Calculated properties

- a free-standing (101) film of 6 cation layers cut from tetragonal (P42/nmc) HfO2, indexed on a 3.6 × 3.6 × 5.2 Å cell, bare, doped with 2 Gd for Hf and 1 O vacancy per 45 Å² cell, dopants in the second cation layer: r2SCAN on r2SCAN+rVV10 geometries (remark: the same calculation in r2SCAN+rVV10 missed its lab check; the doped film is only metastable; the doped film is only metastable with the dopants in the middle) segregation energy from the film's middle (negative if favorable) -0.498 eV per Gd